DFT results

Task: estimate the DFT-PBEsol result for Pt5Ni3 (I-4m2, no. 119).
Answer: net spin moment 0.36 μB/atom

Task: estimate the BLYP result for molybdenum dioxide (Pa-3, no. 205).
Answer: net spin moment 0.62 μB/atom

Task: estimate the PBEsol+SOC result for NdCuSn3 (I4mm, no. 107) (remark: not the ground state).
Answer: net spin moment 0.73 μB/atom

Task: estimate the DFT-r2SCAN result for Mn2HfZr2S8 (C2/m).
Answer: net spin moment 0.77 μB/atom

Task: estimate the DFT-PBEsol result for MnNi3Cu3 (I4mm).
Answer: net spin moment 0.62 μB/atom

Task: estimate the mBEEF result for Co4PtNi3 (C2/m, no. 12) (-2.25% biaxial strain in the (100) plane).
Answer: net spin moment 1.22 μB/atom

Q: What does DFT-r2SCAN give for GdY2Ag3In3 (Amm2, no. 38)?
A: The net spin moment is 0.80 μB/atom.

Q: What does MS1 give for Ti5Co3 (P4/mmm, no. 123)?
A: The net spin moment is 0.27 μB/atom.

Task: estimate the DFT-HSE06 result for AgCuFe2O4 (P-6m2, no. 187).
Answer: net spin moment 1.25 μB/atom

Q: What does HSEsol give for AlB2-type chromium diboride (+2% biaxial strain in the (0001) plane)?
A: The net spin moment is 0.76 μB/atom.

Task: estimate the DFT-PBEsol result for Co3Ag2Cu2 (Cm, no. 8) (at 5 GPa).
Answer: net spin moment 0.67 μB/atom

Task: estimate the DFT-PBEsol result for Co4Fe3Ni (P-4m2, no. 115).
Answer: net spin moment 1.80 μB/atom

Task: estimate the DFT-r2SCAN result for Ag2PuCl6 (C2/m, no. 12).
Answer: net spin moment 0.44 μB/atom

Q: What does DFT-PBEsol give for ferrous oxide (P6_3/mmc, no. 194) (spins up-up-down)?
A: The net spin moment is 0.63 μB/atom.

Q: What does DFT (LDA) give for VSnNbS6 (R3, no. 146)?
A: The net spin moment is 0.00 μB/atom.

Q: What does DFT (LDA) give for Cr2NiPt5 (I4/mmm, no. 139)?
A: The net spin moment is 0.64 μB/atom.